DFT results

We ran DFT-HSE06 on dangling bond on a silicon atom with two Si and one O nearest neighbors, in the vicinity of the interface of the Si(001)/SiO2/HfO2 stack (0.6 Å into the Si from interface 1, the upper (001) face of Si against SiO2, total charge 0, reaction: Si• + H2S → Si-SH + H) (remark: one path at one site in one model; the released atom ends up bonded, not free; not checked against measurements) and found that its reaction energy ΔEr (EFS − EIS) is -1.01 eV.